DFT results

Formula; Space group; System; Method; Remark; Result
Cs2K4I5Br; Amm2; -; HSE06; -; mean electron effective mass 0.37 m_e
MgHg2Zn3Te6; P3m1; -; HSE12s; -; calculated band gap 1.22 eV
lead(IV) iodide; I-42m; -; rev-vdW-DF2; -; calculated smallest direct gap 0.330 eV
Na4CdAs2; R-3m; under biaxial strain of -1.2% in the (0001) plane; TASK; -; hole mass (harmonic mean over directions) 0.987 m_e
β-PbO; Pbcm; +2% uniaxial strain along [010]; r2SCAN+rVV10; -; "median energy of the optical transitions 5.303 eV; energy relative to the unstrained cell 0.635 meV/atom; uniaxial stress, positive in tension 0.752 GPa"
Ba4BiI5; Immm; +1.12% shear strain between [010] and [001]; HSE06; -; calculated band gap 1.88 eV
MgCdSeTe; R3m; under biaxial strain of -1% in the (10-10) plane; HSE06; -; "lattice constant c 21.54 Å; density 4.674 g/cm³; mean distance to the nearest neighbour 2.676 Å; shortest distance from Cd to its first shell of neighbours 2.655 Å; longest distance from Cd to its first shell of neighbours 2.780 Å; strain normal to the (10-10) plane 0.955 %"
SrNiRuGe2; I-4m2; under biaxial strain of -0.8% in the (100) plane; r2SCAN-L; -; volume 18.5 Å³/atom
Fe2Pt2Ni7; C2/m; -; PET-OMat-S (machine-learned potential); -; formation energy -0.07 eV/atom
CaIn2Sb; P4/mmm; same cell size and shape as CaIn2Bi; GGA-PBEsol; -; "elastic constant C33 45.09 GPa; elastic constant C44 12.65 GPa; Poisson's ratio (Hill average) 0.341; longitudinal speed of sound in a polycrystal 2.914 km/s; transverse speed of sound in a polycrystal 1.432 km/s; elastic Debye temperature 159.6 K"
In3BiTe2; I4/mmm; -; MACE-MPA-0 (machine-learned potential); without LO-TO splitting; highest zone-center phonon frequency 96 cm-1
C6F4I2; P21/c; +2% biaxial strain in the (001) plane, other dimensions held; HSE06+D3; -; calculated band gap 4.01 eV
MoW2Al6; C222; at 6 GPa; HSE06; -; calculated band gap 0.00 eV
MoO3-II; P21/m; +4.5% shear strain between [100] and [010]; r2SCAN+rVV10; -; "median energy of the optical transitions 5.892 eV; energy relative to the unstrained cell 5.569 meV/atom; shear stress 3.213 GPa"
Fe7Ni2; P-3m1; under biaxial strain of +2.4% in the (0001) plane; rVV10; -; "density of states within about 0.2 eV of the Fermi level 1.123 states/eV per atom; spin polarisation near the Fermi level -67.66 %; largest spin moment on one atom 2.737 μB; magnetocrystalline anisotropy (positive for an easy axis) -0.023 meV/atom; magnetocrystalline anisotropy per volume (positive for an easy axis) -0.307 MJ/m³; orbital moment of the most magnetic element 0.061 μB"
MgHg3SeTe3; P3m1; -; PET-MAD-S 1.6 (machine-learned potential); -; bulk modulus 39 GPa
ZrGeO4; P4/nbm; +2% biaxial strain in the (001) plane; HSE06; -; "lattice constant a 5.221 Å; lattice constant c 4.635 Å; density 5.989 g/cm³; mean distance to the nearest neighbour 1.857 Å; shortest distance from Zr to its first shell of neighbours 2.228 Å; longest distance from Zr to its first shell of neighbours 2.228 Å"
Mn4CuC2As; P-6m2; -; r2SCAN+rVV10; -; volume 11.1 Å³/atom
Mn2Co3Si; P63/mmc; -; GGA-PBEsol; -; "elastic constant C13 106.0 GPa; elastic constant C33 289.2 GPa; elastic constant C44 70.56 GPa; largest spin moment on one atom 3.179 μB; Poisson's ratio (Hill average) 0.311; longitudinal speed of sound in a polycrystal 5.968 km/s"
Ni5CuSb2; R3m; R3m order with 25% unlike pairs; r²SCAN; -; formation energy 0.04 eV/atom
ZrMoS2Te2; P3m1; -; v2-sregTM; -; calculated band gap 0.00 eV
Al5Te6; C2/m; -; HSE06; -; density of states within about 0.4 eV of the Fermi level 0.244 states/eV per atom
Au8In2SnPbSb4; Cmmm; -; GGA-PBEsol; -; density of states within about 0.4 eV of the Fermi level 0.432 states/eV per atom
Hf4NbCrN6; Amm2; -; GGA-PBEsol; doubtful: two programs disagree under PBEsol; volume 11.0 Å³/atom